Simulation summary

RuWMoO8 in Cm by GGA-PBEsol => shortest distance from W to its first shell of neighbours 1.767 Å, longest distance from W to its first shell of neighbours 2.095 Å
C6H9BF3NO in P21/c by HSE06+D3(BJ) => computed band gap 5.04 eV
SrO (strontium monoxide) in P63/mmc by optB88-vdW => shear modulus (Hill average) 23.75 GPa, Young's modulus (Hill average) 64.44 GPa, energy relative to the rocksalt structure 120.8 meV/atom, transverse speed of sound in a polycrystal 2.379 km/s, elastic Debye temperature 291.2 K [experimental value: SrO (cubic, Fm-3m): Young's modulus 143 GPa (polycrystal, 293 K, isotropic average from single-crystal data); SrO (rock salt, Fm-3m): transverse speed of sound 3.43 km/s (polycrystal), Debye temperature 437.8 K (298 K, from elastic constants, Hill average of single-crystal elastic constants, ultrasonic pulse); SrO (rocksalt, Fm-3m): shear modulus 59 GPa]
CrV3P4 in Pm by r2SCAN meta-GGA => volume 13.0 Å³/atom